Computed values

Calculations on CH3CH(CH3)OH* → CH3C(CH3)OH* + H* on Ru(0001) precovered with 5.9 CH3/nm² (surface cell area 1.02 nm²) with rev-vdW-DF2 (remark: this method missed its lab check on clean surfaces' barriers) yield a transition-state energy relative to the adsorbed reactant of 1.27 eV, an E_TS − E(gas-phase reactant) of 0.68 eV and an E_TS(covered) − E_TS(clean), both relative to the gas phase of 0.78 eV.
Calculations on w-Al0.75Sc0.25N with mutually compensating cation and nitrogen vacancies (2.08% and 2.08% of the respective sublattices) (unstressed, one Al35Sc12N47 SQS, uniform polarity inversion across the flat-layer hexagonal state) with r2SCAN+rVV10 (remark: this method missed its lab check; real films switch at far lower fields) yield an intrinsic coercive field for forward switching, from the steepest slope of the energy path of 13.7 MV/cm and an E_c,int from the path's maximum slope, backward direction of 15.1 MV/cm.
With binary-encounter-Bethe (BEB) theory on G0W0 levels//ωB97X-D3(BJ), we obtain for gaseous Fe(OH) (name: hydroxoiron) (remark: not checked against measurements; a ground state's spin is unsure) an electron-impact TICS at 8 eV of 0.0632 Å², an electron-impact TICS at 10 eV of 0.403 Å², an electron-impact TICS at 12 eV of 0.827 Å², an electron-impact TICS at 15 eV of 1.65 Å², an electron-impact TICS at 20 eV of 2.90 Å² and an electron-impact TICS at 30 eV of 4.49 Å².
Calculations on the oxygen self-interstitial complexed with a titanium substitutional on zirconium in monoclinic ZrO2 (P21/c, No. 14) (charge -1, spin 1/2, about C1 symmetry, nucleus: O with 3 Zr at 2.05 to 2.18 Å, 2.53 Å from the atom with the most spin) with HSE06 hybrid DFT (remark: this charge is never the stable one) yield an isotropic ¹⁷O hyperfine constant A_iso of -7.63 MHz, an axial component of the ¹⁷O hyperfine tensor, (A∥ − A_iso)/2 of -5.80 MHz, a site spin magnetisation (Voronoi-cell integration) of 0.032 electrons, a l = 0 projected spin population in the atom's PAW sphere of 0.001 electrons and a spin-up minus spin-down p occupation in the atom's PAW sphere of 0.028 electrons.
Calculations on boron diffusion along the Σ5 (210)[001] symmetric tilt grain boundary in fcc copper with RPBE (remark: the same calculation in r2SCAN missed its lab check) yield an excess energy of B on a substitutional site over the most favorable B configuration there of 0.24 eV and an energy of B in the interstitial position above its ground-state configuration there of 0.00 eV.
Calculations on wurtzite GaN with Li on 16.7% of the cation sites and Ta on 16.7% of the cation sites (stress-free, one quasi-random Ga32Li8Ta8N48 cell, single domain) with r2SCAN+rVV10 (remark: not checked against measurements; functionals disagree widely) yield an e33 of 1.13 C/m².
With transition-state theory with Eckart tunneling on ωB97M-V//ωB97X-D3(BJ), we obtain for SiH2I2 + Ga(CH3)3 → SiHI2CH3 + GaH(CH3)2 (gas-phase ligand exchange) (remark: not checked against measurements) a log10 of the high-pressure-limit rate constant (cm³ molecule⁻¹ s⁻¹) at 100 °C of -27.9, a log10 of the high-pressure-limit rate constant (cm³ molecule⁻¹ s⁻¹) at 200 °C of -25.3, a log10 of the high-pressure-limit rate constant (cm³ molecule⁻¹ s⁻¹) at 300 °C of -23.6 and a log10 of the high-pressure-limit rate constant (cm³ molecule⁻¹ s⁻¹) at 400 °C of -22.3.
With r2SCAN+rVV10, we obtain for the band of the twist of SiH2 bonded to I and O (mixed with the rock of SiH2 bonded to I and O; one mode per cell) at the reacting site before the step O-SiH2I* + H2O → O-SiH2(OH)* + HI (earlier: SiH2I2 binds at O-H and loses I as HI) on hydroxylated α-cristobalite SiO2(101) (single silanols, 4.9 OH/nm²) (cell area 1.6 nm²) (remark: not checked against measurements) an infrared intensity per cell for polarization perpendicular to the surface of 9.2 km/mol.